Simulation summary

Rh (Fm-3m), cleavage through a sheet of P on Rh sites in the (111) plane, 4.0 P per nm² or 1 per 4 primitive cells of the plane, neutral cell, cut between atomic planes 2.19 Å apart by RPBE on rescaled r2SCAN geometries (remark: the same calculation in r2SCAN missed its lab check) => relaxed ΔW_sep per P atom (bulk-to-surface E_seg, negative if embrittling) -1.21 eV, relative change in relaxed W_sep vs. the pure crystal -20.7 %
cubic Mo (molybdenum) (Im-3m), cleavage through a sheet of P on Mo sites in the (100) plane, 1 P per 4 primitive in-plane unit cells (planar density 2.52 × 10¹⁴ cm⁻²), electrically neutral cell, fracture plane between layers initially 1.58 Å apart by RPBE on rescaled r2SCAN geometries (remark: the same calculation in r2SCAN missed its lab check; may be of another magnetic state) => relaxed ΔW_sep per P atom (bulk-to-surface E_seg, negative if embrittling) -2.05 eV, relative change in relaxed W_sep vs. the pure crystal -13.7 %